Simulation summary

## PdGe64 (#166)
revTPSS results
atomic volume: 22.9 Å³ per atom

## Ga2SeS2 (#109)
an optimally tuned hybrid (PBE-based, with a spin-orbit correction) results
theoretical energy difference ΔEg between the smallest direct and fundamental band gaps using the optimally tuned (OT) hybrid: 0.00 eV

## hexagonal Mn3Ge (P63/mmc)
DFT (r2SCAN) results
stabilisation energy of non-collinear magnetic order with respect to the lowest-energy collinear order: 113.2 meV per magnetic atom
noncollinear stabilization energy with the crystal structure held fixed: 117.4 meV per magnetic atom
noncoplanar energy gain ΔE vs. the lowest collinear or coplanar spin arrangement: 0.0 meV per magnetic atom
energy gain of the lowest magnetic state found (collinear or noncollinear) over the trial's own order: 113.2 meV per magnetic atom
spin-spin angle θij of the nearest noncollinear pair: 120 degrees
resultant moment per magnetic site with spin orientations relaxed: 0.00 μB

## GaNiCa2 (#160)
DFT (r2SCAN) results
formation enthalpy: -0.33 eV atom⁻¹